Simulation summary

rev-vdW-DF2//r²SCAN+rVV10 run on W(110) + (2×1)-O(3-fold hollow) at θ = 1/2, reaction MoF6 → MoF5* + F*, 1.13 nm² cell (remark: r2SCAN+rVV10 missed its lab check on barriers; includes a rearrangement of the surface) finished: reaction barrier from the adsorbed state = 0.10 eV
rev-vdW-DF2//r²SCAN+rVV10 run on silanol-terminated SiO2(101) in the α-cristobalite structure, α_OH = 4.9 OH/nm² (single silanols only), reaction O-H* + W(NtBu)2(NMe2)2 → O-W(NtBu)2(NMe2)* + HNMe2 (first ligand exchange), 1.63 nm² cell (remark: r2SCAN+rVV10 missed its lab check on barriers) finished: energy barrier measured from the adsorbed state = 0.13 eV, transition-state energy relative to the separated reactants = -0.94 eV, reverse reaction barrier relative to the adsorbed product state = 0.56 eV, overall activation energy, largest rise from any state to a later one, with desorption included = 0.49 eV
rev-vdW-DF2//r²SCAN+rVV10 run on a-Al2O3 slab with 7.2 surface OH per nm², reaction OH* + Hacac → acac* + H2O (Hacac = acetylacetone (enol)), 1.11 nm² cell (remark: r2SCAN+rVV10 missed its lab check on barriers; one patch of a glass that a learned potential made; the slab has a lower form) finished: reaction barrier from the adsorbed state = 0.61 eV, transition-state energy relative to the separated reactants = -0.66 eV
rev-vdW-DF2//r²SCAN+rVV10 run on Si(100)-(2×1), with one H on each dimer atom, etch step (*Si)2(*SiH)SiF + HF(g) + H2O(g) → (*Si)2SiF2 + *SiH2 + H2O(g) (HF breaking the Si-Si dimer bond, with H2O as the proton's relay; doped with P; P in place of a subsurface Si, two bonds from the site), 1.18 nm² cell (remark: r2SCAN+rVV10 missed its lab check on barriers; a higher saddle may lie on the way; a state is metallic, and so sensitive to the k-mesh; for very heavy doping, and the dopant's effect is uncertain by about 0.1 eV; the saddle covers only part of the step) finished: activation energy E_a with respect to the adsorbed reactant state = 1.07 eV, transition-state energy relative to the separated reactants = 0.30 eV, activation energy of the reverse reaction starting from the adsorbed products = 1.74 eV
rev-vdW-DF2//r²SCAN+rVV10 run on TiN(111), with a full layer of O in the places of the next N, and H on one O in three, carrying the product of O-H* + RuO4 → O* and (RuO4·H)*, reaction RuO3(OH)* + H2 → RuHO2(OH)2*, 0.93 nm² cell (remark: not checked against measurements; a structure isn't fully relaxed; includes a rearrangement of the surface; the adsorbed molecule has a nearly broken bond; the reference surface relaxed to a lower form) finished: reaction barrier from the adsorbed state = 1.14 eV
rev-vdW-DF2//r²SCAN+rVV10 run on clean Ge(001)-2×1, reaction SiH4(g) → SiH3* + H* (dissociative adsorption) at the two atoms of one dimer (bare Ge and bare Ge), 2.56 nm² cell (remark: r2SCAN+rVV10 missed its lab check on barriers) finished: energy barrier measured from the adsorbed state = 0.68 eV, transition-state energy relative to the separated reactants = 0.40 eV, E_a,rev = 1.56 eV, effective energy barrier (largest climb from any state to any later state on the path) = 0.68 eV
optB88-vdW//r²SCAN+rVV10 run on Cu(111) (clean surface), reaction Co(CO)3(NO) → Co(CO)3* + NO*, 0.88 nm² cell (remark: r2SCAN+rVV10 missed its lab check on barriers; a structure isn't fully relaxed) finished: reaction barrier from the adsorbed state = 0.29 eV, transition-state energy relative to the separated reactants = -0.24 eV
rev-vdW-DF2//r²SCAN+rVV10 run on clean (2×1)-reconstructed Si0.5Ge0.5(001) under −2.0% epitaxial strain, matched to Si, reaction AsH3(g) → AsH2* + H* (dissociative adsorption; AsH2 goes to the Ge atom and H to the Si atom) at the two atoms of one dimer (bare Si and bare Ge), 2.36 nm² cell (remark: r2SCAN+rVV10 missed its lab check on barriers; a higher saddle may lie on the way; one random arrangement of the alloy; the adsorbed state is at another site) finished: energy barrier measured from the adsorbed state = 1.09 eV
HSE06-D3(BJ)//r²SCAN+rVV10 run on clean Si(001)-(2×1) under +1.5% biaxial strain, reaction C (second layer) + Si (top layer) → C (top layer) + Si (second layer) (direct exchange between the top two layers; the two bonded atoms swap places directly, with no adatom or vacancy to help), 2.44 nm² cell (remark: not checked against measurements; its electronic state is in doubt) finished: activation energy from an intermediate = 1.58 eV, E_a,rev = 2.14 eV, effective energy barrier (largest climb from any state to any later state on the path) = 1.68 eV
rev-vdW-DF2//r²SCAN+rVV10 run on bare NiSi(010), in the setting Pnma, whose b is the shortest axis, reaction BuSH → C4H9S* + H* (by C-H scission; BuSH = butanethiol), 1.13 nm² cell (remark: r2SCAN+rVV10 missed its lab check on barriers; the slab has a lower form) finished: reaction barrier from the adsorbed state = 1.11 eV, transition-state energy relative to the separated reactants = -0.06 eV
ωB97M-V//r²SCAN+rVV10 run on β-Si3N4(0001) with mixed NH2 (6.0 per nm²) and NH (6.0 per nm²) termination, reaction N-H* + Hf(OtBu)4 → N-Hf(OtBu)3* + tBuOH (first ligand exchange), 1.50 nm² cell (remark: r2SCAN+rVV10 missed its lab check on barriers) finished: energy barrier measured from the adsorbed state = 0.83 eV, transition-state energy relative to the separated reactants = -0.22 eV, reverse reaction barrier relative to the adsorbed product state = 0.47 eV, overall activation energy, largest rise from any state to a later one, with desorption included = 0.88 eV
r²SCAN+rVV10 run on otherwise H-covered AlN(0001), reaction GaCH3(g) + NH2* → NH(GaH(CH3))* (insertion in a surface bond) at a surface Al atom, H on three top atoms in four, a neighbouring Al bears H, 1.00 nm² cell (remark: not checked against measurements; a higher saddle may lie on the way; an electron probably moves on adsorption; the surface has already gained unpaired spins; the surface rearranged as it relaxed) finished: energy barrier measured from the adsorbed state = 1.15 eV
rev-vdW-DF2//r²SCAN+rVV10 run on hydroxylated m-HfO2(-111) (2.3 terminal OH/nm², 2.3 bridging OH/nm²), reaction Hf(NMe2)4 → Hf(NMe2)3* + NMe2* (with further changes of bonds; Hf(NMe2)4 = tetrakis(dimethylamido)hafnium), 1.31 nm² cell (remark: r2SCAN+rVV10 missed its lab check on barriers) finished: reaction barrier from the adsorbed state = 0.73 eV, transition-state energy relative to the separated reactants = -1.67 eV